First-principles data

r2SCAN+rVV10 gives a surface O atom (bonded to 2 Hf; accepting an H bond from N; 0.9 Å below the adsorbate-free surface's top heavy atom) beside reacted Hf(NMe2)4 (turned into C8H25HfN4 (with H from the slab, on N and O)) on aminated m-HfO<sub>2</sub>(001) with 3.8 bridging NH<sub>2</sub>/nm² and 3.8 bridging OH/nm² (adsorbate coverage of 0.95 per nm²) (remark: the surface is metastable, as it has a lower form; other products may be lower) a shortest bond length O-Hf of 1.97 Å, a longest bond length O-Hf of 2.07 Å and a hydrogen-bond length from H to its acceptor (accepted from N) of 1.79 Å.